Calculated properties

formula, space group, case, functional, remark, result
tungsten phosphide (W3P), C2, "point defect S_P, 1 out of 8", GGA-PBEsol, -, density of states within about 0.4 eV of the Fermi level 0.601 states/eV per atom
ZnCdGeO4, Cmcm, "point defect Zn_Cd^×, 28-atom supercell", DFT-LDA, -, calculated widest gap near the Fermi level 1.048 eV; calculated gap between filled and empty levels 1.048 eV
intermetallic Sc2Zn3In3, Pmmm, "point defect Nb_Sc, 25% Nb doping", HSEsol, -, density of states within about 0.4 eV of the Fermi level 0.281 states/eV per atom
intermetallic TaCo4Cu, F-43m, "point defect Li_Cu, 1 out of 4", GGA-PBEsol, -, density of states within about 0.4 eV of the Fermi level 1.229 states/eV per atom; spin polarisation near the Fermi level -40.72 %; net spin moment of the cell 10.22 μB; largest spin moment on one atom 0.760 μB
cesium bromide (CsBr2), I4/mmm, "(110) surface, 10.3 Å thick", WC, -, ionization energy 5.38 eV
intermetallic La4Y4Sc, I4/mmm, -, GGA-PBEsol, -, lowest optical phonon at the zone centre (negative if imaginary) 58.26 cm⁻¹
Al2In3AsSb4, I-4m2, -, r²SCAN, -, energy of formation -0.27 eV/atom
titanium gallium aluminum nitride (Ti4GaAlN2), P-6m2, "point defect O_i^×, 32-atom supercell", DFT-LDA, -, density of states within about 0.4 eV of the Fermi level 0.424 states/eV per atom
MoTiS3Se, R3m, "point defect O_i^×, 24-atom simulation cell, with respect to the elemental phases", DFT-LDA, doubtful: it includes the strain energy of another functional's geometry, defect formation energy -2.64 eV
Ca3Pt4Si2, C2/m, "(010) surface, 6.4 Å film", rMS-RPBEl, doubtful: it includes the strain energy of another functional's geometry, surface energy 1.05 J/m2
intermetallic Ru5Ni, R32, "(10-10) surface, 5.3 Å thick", r²SCAN, -, density of states within about 0.2 eV of the Fermi level 1.524 states/eV per atom
chalcostibite CuSbS2, -, "point defect Ti_Cu, 1 out of 8", PET-OMat-S+D3(BJ) (machine-learned potential), -, substitution energy -0.86 eV